HfCuAl2 (space group P4/mmm), Zr replacing Hf, 1/8 substitution / r²SCAN / substitution energy -0.24 eV
CsCl-type RuAl, Bi replacing Al, 1/16 substitution / HSE06 / substitution energy 2.29 eV
NiZrP2 (space group P4/nmm), Sb replacing P (8-fold site), 1/16 substitution / LDA (remark: doubtful: it includes the strain energy of another functional's geometry) / substitution energy 1.75 eV
monoclinic CaGe2O5, Ta replacing Ge (6-fold site), 1/8 substitution / PET-MAD-S 1.6 (machine-learned potential) / substitution energy -3.82 eV
Mg3Ag4Al (space group I4/mmm), Cd substituting for Mg (14-fold site), 1 in 15 / LDA (remark: doubtful: it includes the strain energy of another functional's geometry) / substitution energy 0.35 eV
Y5Ir3 (space group P6_3/mcm), Hf replacing Y (14-fold site), 1/20 substitution / PBEsol / substitution energy -0.07 eV
B2 PdAl, Ni replacing Pd, 1/16 substitution / PBEsol / substitution energy 0.61 eV
aluminate sodalite Cd4Al6O12Te, Hg replacing Al, 1/12 substitution / r²SCAN / substitution energy 9.82 eV